CrB-type manganese monoboride, biaxial ε∥ = +3%, (001) plane by r²SCAN (remark: doubtful) -> ΔE vs. the undeformed cell 20.28 meV/atom, average in-plane stress (tensile positive) 11.92 GPa
Ti₄W₅ (I4/mmm, No. 139), +3.6% [100] uniaxial strain by PET-MAD-S 1.6 (machine-learned potential) -> ΔE vs. the undeformed cell 5.502 meV/atom, uniaxial tensile stress (negative in compression) 3.399 GPa